## Mo2O9Sr3Ti [C2, #5]
r2SCAN+U results
hole effective mass along the b axis: 0.75 m_e
effective mass of holes in a direction inclined at 5° to [10−1]: 8.2 m_e
effective mass of holes in a direction inclined at 14° to [101]: 35 m_e

## AgO24P6Ti4 [P-1, #2]
DFT-r2SCAN results
effective mass of holes in a direction inclined at 4° to [1−1−1]: 2.0 m_e
effective mass of holes in a direction inclined at 6° to [11−1]: 3.8 m_e
effective mass of holes in a direction inclined at 20° to [101]: 35 m_e

## BrF2KO2 [Cmcm, #63]
DFT-r2SCAN results
m_h* along c: 1.8 m_e
hole effective mass along the b axis: 28 m_e

## α-BiBr
r2SCAN+rVV10 results
hole eff. mass (2° from a): 0.32 m_e
hole effective mass along the b axis: 0.75 m_e
m_h at 2° to the (001) plane normal: 2.6 m_e